Simulation summary

We ran rev-vdW-DF2 on r²SCAN+rVV10 geometries on one Sr atom on unsupported 1T-PtSe2 monolayer with one missing Pt atom (remark: not checked against measurements; the atom pulls one of the sheet's from its place; a trap on the path costs more to leave; from below, a trap on the path costs more to leave; leaving the opening costs more) and found that its crossing barrier from the upper face to the lower face, with the landed adatom as initial state is 0.91 eV and its permeation barrier through the sheet from the lower side, relative to the adsorption site where the atom lands is 0.79 eV.
When one Pb atom on free-standing monolayer 1T-TiS2 with two S vacancies, one in each face and as close as they can be is calculated with RPBE on r²SCAN+rVV10 geometries (remark: not checked against measurements; the empty opening is metastable), the energy barrier for passing through the monolayer from the landing site is 1.58 eV.
We ran RPBE on r²SCAN+rVV10 geometries on single Ga atom on free-standing monolayer 1H-MoTe2 with a single Mo vacancy (remark: not checked against measurements; a trap on the path costs more to leave; the highest hop lies on one face, not in the crossing; assumes that the spin changes freely; leaving the opening costs more) and found that its energy barrier for passing through the monolayer from the landing site is 0.26 eV.
When one Pd atom adsorbed on a freestanding 1H-MoS2 monolayer bearing one upper-surface V_S, at 6% biaxial tension is calculated with r²SCAN+rVV10 (remark: not checked against measurements; from below, a trap on the path costs more to leave), the crossing barrier from the upper face to the lower face, with the landed adatom as initial state is 2.02 eV and the permeation barrier through the sheet from the lower side, relative to the adsorption site where the atom lands is 0.51 eV.
We ran rev-vdW-DF2 on r²SCAN+rVV10 geometries on Pb adatom on freestanding h-BN (monolayer) with a four-atom pore, made by removing one N and its three neighbours, with all 6 rim atoms replaced by O (remark: not checked against measurements; assumes that the spin changes freely) and found that its energy barrier for passing through the monolayer from the landing site is 1.07 eV.
We ran r²SCAN+rVV10 on Cd adatom on a free-standing 1T-SnS2 monolayer with a nearest-neighbour S divacancy across the layer, one vacancy in the top and one in the bottom face (remark: not checked against measurements) and found that its energy barrier for passing through the monolayer from the landing site is 0.75 eV.
We ran rev-vdW-DF2 on r²SCAN+rVV10 geometries on Sr adatom on a free-standing 1T-PtS2 monolayer with a nearest-neighbour S divacancy across the layer, one vacancy in the top and one in the bottom face (remark: not checked against measurements; the empty opening is metastable) and found that its energy barrier for passing through the monolayer from the landing site is 2.52 eV.
When one Hf atom on suspended single-layer h-BN with a 21.8° tilt GB made of 5-7 rings, N-N bonded is calculated with rev-vdW-DF2 on r²SCAN+rVV10 geometries (remark: not checked against measurements; a trap on the path costs more to leave; from below, a trap on the path costs more to leave; the highest hop lies on one face, not in the crossing; assumes that the spin changes freely), the crossing barrier from the upper face to the lower face, with the landed adatom as initial state is 0.33 eV and the permeation barrier through the sheet from the lower side, relative to the adsorption site where the atom lands is 0.47 eV.
When one V atom on suspended single-layer h-BN with a 21.8° tilt GB made of 5-7 rings, N-N bonded is calculated with rev-vdW-DF2 on r²SCAN+rVV10 geometries (remark: not checked against measurements; a trap on the path costs more to leave; from below, a trap on the path costs more to leave), the crossing barrier from the upper face to the lower face, with the landed adatom as initial state is 0.77 eV and the permeation barrier through the sheet from the lower side, relative to the adsorption site where the atom lands is 0.73 eV.
We ran HSE06+rVV10 on r²SCAN+rVV10 geometries on lone calcium atom on a free-standing one-layer 1T-HfS2 membrane with one missing S atom in the top face (remark: not checked against measurements; assumes that the spin changes freely) and found that its crossing barrier from the upper face to the lower face, with the landed adatom as initial state is 3.25 eV and its permeation barrier through the sheet from the lower side, relative to the adsorption site where the atom lands is 2.68 eV.
We ran HSE06-D3(BJ) on r²SCAN+rVV10 geometries on one F atom on freestanding h-BN monolayer with a Stone–Thrower–Wales defect (relaxed defect asymmetric between its two sides, one designated the upper) (remark: r2SCAN+rVV10 missed the one such barrier measured; bonds of the sheet break open; the atom heals the defect; partly strain, at r2SCAN+rVV10's lattice constant) and found that its above-to-below crossing barrier from the landing site is 3.53 eV, its Eb (from below, from the landing site) is 3.53 eV, its TS energy for crossing the sheet (free-atom reference) is 0.32 eV, its transition-state energy for crossing the sheet vs. ½ F2 is 1.08 eV and its relative energy of the penetration transition state, pristine-sheet adatom reference is 1.41 eV.
When one Re atom on free-standing graphene with a 555-777 divacancy is calculated with r²SCAN+rVV10 (remark: not checked against measurements), the energy barrier for passing through the monolayer from the landing site is 1.88 eV.